Compound	System	Method	Remark	Estimated residual outward kinetic energy of C after escape, for a recoil energy of 9.255 eV [eV]	Estimated residual outward kinetic energy of C after escape, for a recoil energy of 12.66 eV [eV]
clean TaC(100) surface	recoil ejection of C from the surface, carbon at the very top of the slab, attached through 5 C–Ta bonds, recoiling perpendicularly outward, 0 K, 0.79 nm² cell	r²SCAN molecular dynamics	not checked against measurements	0.31	3.72